Calculated properties

Compound  Symmetry  Case  Theory  Remark  Result
zinc aluminate spinel  Fd-3m, No. 227  +1.5% shear strain between [001] and [110]  GLLB-SC  doubtful  hole mass (harmonic mean over directions) 1.071 m_e
LiNbO3-type magnesium titanium trioxide  -  -2% biaxial strain in the (0001) plane  AM05  -  hole mass (harmonic mean over directions) 1.810 m_e
Mg4ZnS5  R3m  +1.5% uniaxial strain along [11-20]  AK13  -  hole mass (harmonic mean over directions) 0.891 m_e
Rb2LiScH6  Fm-3m, No. 225  -  r²SCAN  doubtful  hole mass (harmonic mean over directions) 1.955 m_e
CsSrBi  P4/nmm  at 3 GPa  r²SCAN  -  hole mass (harmonic mean over directions) 0.784 m_e; median energy of the optical transitions 3.793 eV
CaAgTeBr  R-3m, No. 166  -  rMS-RPBEl  -  hole mass (harmonic mean over directions) 0.546 m_e
Mg2SbP3  Cmc21  -  PBEsol  -  hole mass (harmonic mean over directions) 0.306 m_e; shear modulus (Hill average) 20.02 GPa; Young's modulus (Hill average) 53.65 GPa; Poisson's ratio (Hill average) 0.340; longitudinal speed of sound in a polycrystal 5.300 km/s
Zr6MoWN12  Cm, No. 8  -  PBEsol  doubtful  hole mass (harmonic mean over directions) 1.698 m_e
Pb5SSe4  C2/m, No. 12  -  r²SCAN  doubtful  hole mass (harmonic mean over directions) 0.139 m_e
Pb3ZnS4  Pmm2  -  MS0  -  hole mass (harmonic mean over directions) 0.296 m_e
PbGeSi4N8  I-4, No. 82  -  GFN1-xTB (tight binding)  -  hole mass (harmonic mean over directions) 1.930 m_e; shear modulus (Hill average) 77.99 GPa; Young's modulus (Hill average) 201.4 GPa; elastic constant C11 238.2 GPa; elastic constant C12 128.6 GPa
Na2PtC6N6  P-31m  +0.5% biaxial strain in the (0001) plane  PBEsol  doubtful  hole mass (harmonic mean over directions) 3.427 m_e